When the recoil ejection of O from the surface of bare Cu2O(111) slab (PKA: O with 3 O–Cu bonds to the surface, depth from topmost atom: 0.01 Å, direction: outward normal, cell: 1.24 nm², temperature: 0 K) is calculated with DFT (r2SCAN), the mean length of its O-Cu bonds to the surface (before the kick) is 1.81 Å, the Bader charge of the kicked O (before the kick) is -1.03 e and the mean Bader charge of the Cu bonded to it (before the kick) is 0.60 e.